Computed values

## FePtO3 (R-3)
r2SCAN results
remark: not the ground state
computed E_gap: 0.0 eV

## Co4AgFe (Pmm2)
HSE06 results
computed E_gap: 0.0 eV

## Pb3Hg2S4Te (Imm2), cell parameters taken from Cd3Hg2S4Te
HSE06 results
computed E_gap: 1.1 eV

## AlTe2 (P-1)
HSE06+D3 results
computed E_gap: 1.0 eV

## MgNi2Ga (P4/mmm)
optB86b-vdW results
computed E_gap: 0.0 eV

## C8H12P4 (P-1), P = 1.5 GPa
vdW-DF3-opt2 results
computed E_gap: 1.9 eV

## CdSe (P4_2/mnm), (100) in-plane biaxial strain of +4.5%
HSE06 results
computed E_gap: 1.4 eV
observed: unstrained CdSe (phase not stated): band gap = 1.74 eV (bulk material)

## SnGe4Se5 (Immm)
WC results
computed E_gap: 0.0 eV